CsCu2Br3 [Cmcm] was studied in r²SCAN, where its enthalpy of formation equals -0.9 eV/atom.
Within GGA-PBE, SiY [Fm-3m] is found to have an enthalpy of formation of -0.5 eV/atom. When SiY (Cmcm) is measured, the formation enthalpy is -135 kJ/mol (298 K).
CaAgSb [Pnma] was studied in r²SCAN, where its enthalpy of formation equals -0.8 eV/atom.
Within r²SCAN+U, Fe2H3KMo2O10 [C2/m] is found to have an enthalpy of formation of -1.7 eV/atom.
Al6Pt2Rh5 [R-3m] was studied in r²SCAN, where its enthalpy of formation equals -1.1 eV/atom.
Within HSEsol, AlNaTe2 [I-42d] is found to have an enthalpy of formation of -0.8 eV/atom.
Within GGA-PBE, Al4PtRh2 [P4/mmm] is found to have an enthalpy of formation of -0.9 eV/atom.
Within r²SCAN, CeGe2Rh [Cmcm] is found to have an enthalpy of formation of -0.9 eV/atom.
CHf3Pt3Ti2 [Cmcm] was studied in r²SCAN, where its enthalpy of formation equals -1.0 eV/atom.
KNiPO4·H2O [Pmn2_1] was studied in r²SCAN+U+rVV10, where its enthalpy of formation equals -1.9 eV/atom.
InSiTe3 [R-3] was studied in GGA-PBE, where its enthalpy of formation equals -0.2 eV/atom.
H3MoRu2 [P3m1] was studied in r²SCAN, where its enthalpy of formation equals 0.1 eV/atom.
BiLuZr [I4/mmm] was studied in r²SCAN, where its enthalpy of formation equals -0.6 eV/atom.
As2CaCd2 [P-3m1] was studied in HSE, where its enthalpy of formation equals -0.7 eV/atom.
Ba4Bi3 [I-43d] was studied in r²SCAN+rVV10, where its enthalpy of formation equals -1.2 eV/atom.
La2MgO2Se2 [P42/nmc] was studied in GGA-PBE, where its enthalpy of formation equals -2.6 eV/atom.
Ba3MgN [P63/mmc] was studied in r²SCAN, where its enthalpy of formation equals -0.4 eV/atom.
Pd2Pt13Th3U2 [C2/m] was studied in r²SCAN+rVV10, where its enthalpy of formation equals -1.0 eV/atom.
CrF6KV [Cmc2_1] was studied in r²SCAN+U, where its enthalpy of formation equals -3.0 eV/atom.
AuLiSe2 [C2/m] was studied in r²SCAN, where its enthalpy of formation equals -0.6 eV/atom.
Ra2SbSe [C2/m] was studied in r²SCAN, where its enthalpy of formation equals -1.6 eV/atom.
Bi4Ce3Pd3 [I-43d] was studied in r²SCAN, where its enthalpy of formation equals -0.9 eV/atom.
Within r²SCAN, BeGePa [P6_3/mmc] is found to have an enthalpy of formation of -0.5 eV/atom.
scheelite-type F4LiTm was studied in r²SCAN, where its enthalpy of formation equals -4.1 eV/atom.
Within GGA-PBE, BCr3Mn3P2 [P-62m] is found to have an enthalpy of formation of -0.4 eV/atom.
Within r²SCAN+rVV10, Ba2HfSe4 [I4/mmm] is found to have an enthalpy of formation of -2.0 eV/atom.
Ni2Ta2W5 [I4/mmm] was studied in r²SCAN, where its enthalpy of formation equals -0.1 eV/atom.
B2FO5TiTl [Cc] was studied in r²SCAN, where its enthalpy of formation equals -2.7 eV/atom.
Within r²SCAN, Pd2PbSn3 [Fmm2] is found to have an enthalpy of formation of -0.2 eV/atom.
InN4Y3 [Pm-3m] was studied in r²SCAN, where its enthalpy of formation equals -1.4 eV/atom.
Within GGA-PBE, AlBeSc [R-3m] is found to have an enthalpy of formation of -0.3 eV/atom.
Within r²SCANh, FeNa4O4 [C2/c] is found to have an enthalpy of formation of -1.6 eV/atom.